Simulation summary

At the DFT-PBEsol level, Cu8NiSb3 (I-4m2, tetragonal) (-1% uniaxial deformation along [001]) shows a unit-cell parameter a of 3.838 Å, a c of 22.72 Å, a mass per unit volume of 9.251 g/cc, a mean distance to the closest neighbouring atom of 2.673 Å, a minimum first-shell distance around Sb of 2.639 Å and a longest Sb bond length in the first coordination shell of 2.727 Å.

According to DFT-PBEsol, PdCr2Ru (P4/mmm, tetragonal) has a DOS within ~0.4 eV of E_F of 1.376 states/eV per atom and a highest spin magnetic moment among all atomic sites of 2.431 Bohr magnetons.